Computed values

| Formula | Symmetry | System | Method | Remark | Electron affinity (EA) [eV] | measured |
|---|---|---|---|---|---|---|
| (110) tetragonal MgF2 surface | - | 16.4 Å film | PBE0 | - | 1.91 | - |
| (0001) CO2 surface | P3121, No. 152 | 6.1 Å film | DFT (PBE) | - | 4.22 | - |
| (11-20) R8 Si surface | - | 11.8 Å film, hydrogen-capped | LAK | - | 3.71 | - |
| (11-20) GeSi5 surface | P3m1, No. 156 | 3.9 Å film, hydrogen-capped | DFT (PBE) | - | 2.90 | - |
| InAl4P3As2 | Cm | (010) surface, 4.0 Å film | PBE+D3(BJ) | - | 3.68 | - |
| (100) tetragonal ZrO2 surface | - | 5.4 Å film | DFT (PBE) | - | 2.27 | ZrO2 (phase not stated): electron affinity = 2.4 eV |
| CuPt-ordered Ga2AsSb | R3m | (11-20) surface, 4.2 Å film | DFT (PBEsol) | - | 3.84 | - |
| Bi4Sb2Te9 | C2/m, No. 12 | 2D sheet, 1 layer | DFT (LDA) | - | 4.69 | - |
| LiNO2 | Imm2 | (100) surface, 9.9 Å film | DFT (PBE) | - | 3.79 | - |
| (001) rock-salt KCl surface | - | 6.2 Å film | PBE0@PBE | - | 0.72 | KCl (Fm-3m): electron affinity = 0.413 eV |
| sinoite (Si2N2O) | - | (010) surface, 8.3 Å film | DFT (PBEsol) | - | 3.57 | - |
| CuPt-ordered InGaSb2 | R3m | (11-20) surface, 9.1 Å film | DFT (PBE) | - | 3.96 | - |
| (10-10) wurtzite InN surface | P63mc, No. 186 | 12.3 Å film | DFT (PBE) | - | 4.66 | InN (P63mc): electron affinity = 5.7 eV |
| (010) Na2CdSnSe4 surface | C2/m, No. 12 | 6.0 Å film | PBE0@PBE | - | 3.24 | - |
| (10-10) wurtzite MgTe surface | - | 15.8 Å film | HSE06@PBE | - | 3.09 | - |
| (100) tetragonal SrTiO3 surface | I4/mcm, No. 140 | 8.3 Å film | DFT (r2SCAN) | - | 3.60 | SrTiO3 (Pm-3m): electron affinity = 3.9 eV |
| WS2 | - | sheet | DFT (LDA) | - | 3.94 | - |
| InTe | - | 2D sheet | DFT (LDA) | - | 4.45 | - |
| zinc-blende GaAs | F-43m | (110) surface, 4.0 Å film | DFT (PBEsol) | - | 3.73 | electron affinity = 4.07 eV (single crystal, (110) face, photoelectric threshold minus gap) |
| wulfenite (PbMoO4) | - | (001) surface, 9.0 Å film | B3LYP | - | 3.88 | - |
| 3C-SiC | F-43m | (110) surface, 9.3 Å film, hydrogen-capped | HSE06@PBE | - | 2.71 | - |
| (010) Cd2HgSTe2 surface | Imm2, No. 44 | 6.7 Å film | HSE06@PBE | - | 4.18 | - |
| (100) rutile GeO2 surface | - | 13.3 Å film | DFT (PBEsol) | - | 6.32 | - |
| BiSb3Se3Te3 | Cm | sheet, 2 layers | PBE+D3(BJ) | doubtful | 4.91 | - |
| CaF2 | Pnma | (010) surface, 5.5 Å film | DFT (PBEsol) | - | 1.31 | - |
| alpha-MoO3 | Pnma | sheet, 2 layers | optB88-vdW | - | 7.00 | MoO3 (Pnma): electron affinity = 6.4 eV |
| ordered Sb2Se0.5Te2.5 | C2/m, No. 12 | 2D sheet, 1 layer | LAK | - | 4.01 | - |
| As2Te3 | - | 2D sheet | AM05 | - | 4.04 | - |
| GeSe | - | neutral vacancy on the Se sublattice in a sheet, 36-atom cell | revPBE | - | 3.54 | - |
| ordered Hf0.8Zr0.2Se2 | C2/m, No. 12 | 2D sheet, 1 layer | rev-vdW-DF2 | - | 5.21 | - |
| (100) ordered ZnS0.6Se0.4 surface | C2, No. 5 | 4.3 Å film | DFT (LDA) | - | 4.06 | - |
| BN | Fmm2 | sheet, 5 layers | DFT (LDA) | - | 2.01 | BN (cubic, F-43m): electron affinity = -0.3 eV |